Computed values

With HSE06, we obtain for Na2Ti6O13 (C2/m) a theoretical band gap Eg of 4.7 eV. Measurements on Na2Ti6O13 (C2/m) find a band gap of 3.5 eV (powder). Calculations on tetragonal LuPaO4 (P4/mmm) with r2SCAN, of the electrons alone, at long wavelengths yield a refractive index (RI) of 2.254 and a Δn of 0.110. Calculations on hexagonal LuBe5 (P6/mmm) with a learned potential, which relaxed it where DFT didn't yield a MLFF-relaxed volume of 11.02 A^3/atom, a ML-potential formation energy at its own relaxed geometry of -0.153 eV per atom and a ML-predicted energy above hull at the ML-relaxed geometry of 8 meV per atom. Calculations on monoclinic RbLiGeO3 (P2_1) with r2SCAN yield a theoretical band gap Eg of 4.0 eV. With PBE, we obtain for tetragonal Ta3W5ReRu (P4mm) a magnetization M of 0.0 μ_B/atom. Calculations on tetragonal NaN3 (I4/mcm) with PBEsol yield a magnetization M of 0.0 μ_B/atom. Calculations on trigonal PtTe2 (P-3m1) with r2SCAN, for the best-conducting or the mean polarisation yield a lowest plasmon resonance energy (max-conductivity or avg. polarization) of 19.22 eV. With r2SCAN, we obtain for triclinic CaGe2O5 (P-1) a conduction-band effective mass of 0.37 m₀.